First-principles data

Task: estimate the r2SCAN+rVV10 result for the reaction La-O + H2O → La-OH + H-O of one molecule with one La-O bond in vitreous La2O3 (representative La–O bond of 2.34 Å, attacked La 7-coordinated by O, leaving O bonded to 4 La at 96°, 102° and 102° to the bond, product state) (remark: a learned potential made the glass; other bonds change too; the attacked bond doesn't fully break; the search may have missed a lower form).
Answer: distance from the attacked La to the leaving O 2.51 Å, distance from the attacked La to the molecule's O 2.72 Å, distance from the molecule's O to the transferred H 1.45 Å and distance from the leaving O to the transferred H 1.04 Å